Calculated properties

CsRb2InCl4 (P2/m)
functional: r2SCAN
crystallographic density Dx: 3.148 g cm⁻³
average nearest-neighbor distance ⟨dNN⟩: 3.291 Å
unit cell dimension a: 8.132 Å
b-axis length: 4.712 Å
length of lattice vector c: 8.180 Å
interaxial angle β in the conventional cell: 109.4 deg

LaYSc2Au4Ga4 (No. 12)
functional: r2SCAN
crystallographic density Dx: 9.424 g cm⁻³
average nearest-neighbor distance ⟨dNN⟩: 2.745 Å
unit cell dimension a: 16.17 Å
b-axis length: 4.445 Å
length of lattice vector c: 7.723 Å
interaxial angle β in the conventional cell: 118.5 deg

Ca2PdN2 (I4/mmm)
functional: r2SCAN
crystallographic density Dx: 4.507 g cm⁻³
average nearest-neighbor distance ⟨dNN⟩: 2.131 Å
unit cell dimension a: 3.534 Å
length of lattice vector c: 12.66 Å
average distance from the Pd site to its 2 nearest neighbors: 1.929 Å

V2AuC (No. 166)
functional: r2SCAN
crystallographic density Dx: 10.40 g cm⁻³
average nearest-neighbor distance ⟨dNN⟩: 2.207 Å
unit cell dimension a: 2.942 Å
length of lattice vector c: 19.87 Å
average distance from the Au site to its 12 nearest neighbors: 2.881 Å

Cd2ZnS2Te (No. 119)
functional: HSE06
crystallographic density Dx: 5.057 g cm⁻³
average nearest-neighbor distance ⟨dNN⟩: 2.525 Å
unit cell dimension a: 4.209 Å
length of lattice vector c: 17.87 Å
average distance from the Zn site to its 4 nearest neighbors: 2.414 Å

Sc2ZrMg (Pmmm)
functional: PBEsol
crystallographic density Dx: 3.743 g cm⁻³
average nearest-neighbor distance ⟨dNN⟩: 3.116 Å
unit cell dimension a: 3.184 Å
b-axis length: 4.431 Å
length of lattice vector c: 6.459 Å
average distance from the Mg site to its 12 nearest neighbors: 3.209 Å

K3Ga3S3Te2Se (No. 157)
functional: r2SCAN+D3(BJ)
crystallographic density Dx: 3.704 g cm⁻³
average nearest-neighbor distance ⟨dNN⟩: 2.796 Å
unit cell dimension a: 6.227 Å
length of lattice vector c: 10.10 Å
average distance from the K site to its 4 nearest neighbors: 3.328 Å

Ti7Al (P4/mmm)
functional: PBEsol
crystallographic density Dx: 4.571 g cm⁻³
average nearest-neighbor distance ⟨dNN⟩: 2.829 Å
unit cell dimension a: 5.819 Å
length of lattice vector c: 3.885 Å
mean distance between the Ti site and its first-shell neighbors: 2.927 Å

Cd4SSeTe2 (No. 156)
functional: r2SCAN
crystallographic density Dx: 5.459 g cm⁻³
average nearest-neighbor distance ⟨dNN⟩: 2.677 Å
unit cell dimension a: 4.446 Å
length of lattice vector c: 14.49 Å
average distance from the Cd site to its 4 nearest neighbors: 2.726 Å

Sn2SSeTe2 (No. 156)
functional: rVV10
crystallographic density Dx: 5.788 g cm⁻³
average nearest-neighbor distance ⟨dNN⟩: 2.849 Å
unit cell dimension a: 4.023 Å
length of lattice vector c: 12.36 Å
mean distance between the Sn site and its first-shell neighbors: 2.852 Å

BaCuGe3 (No. 107)
functional: r2SCAN
crystallographic density Dx: 6.564 g cm⁻³
average nearest-neighbor distance ⟨dNN⟩: 2.710 Å
unit cell dimension a: 4.553 Å
length of lattice vector c: 10.22 Å
mean distance between the Ge site and its first-shell neighbors: 2.534 Å

Ta2Mo2Se5Te3 (No. 156)
functional: r2SCAN+rVV10
crystallographic density Dx: 7.899 g cm⁻³
average nearest-neighbor distance ⟨dNN⟩: 2.615 Å
unit cell dimension a: 3.465 Å
length of lattice vector c: 26.92 Å
average distance from the Ta site to its 6 nearest neighbors: 2.678 Å